Simulation summary

CuSbF₆ (space group #156)
functional: LDA+U
electronic DOS in a window of about ±0.4 eV centered on the Fermi energy: 0.200 states/eV per atom
spin polarization near E_F: -21.74 %
maximum atom-resolved spin moment: 0.680 μ_B